DFT results

[r²SCAN+rVV10] calcium- and titanium-codoped wurtzite Al0.67Sc0.33N, with 4.17% and 4.17% of cation sites occupied, respectively, stress-free, one quasi-random Al28Sc16Ti2Ca2N48 cell, single domain (remark: not checked against measurements): elastic stiffness constant C11 = 288 GPa, elastic stiffness constant C12 = 150 GPa, elastic stiffness constant C13 = 133 GPa, elastic stiffness constant C33 = 191 GPa, elastic stiffness constant C44 = 97 GPa
[r2SCAN] w-BeO:Mg with Mg at 25% of cation sites, stress-free, one quasi-random Be36Mg12O48 cell, single domain (remark: not checked against measurements): elastic stiffness constant C11 = 331 GPa, elastic stiffness constant C12 = 126 GPa, elastic stiffness constant C13 = 116 GPa, elastic stiffness constant C33 = 312 GPa, elastic stiffness constant C44 = 107 GPa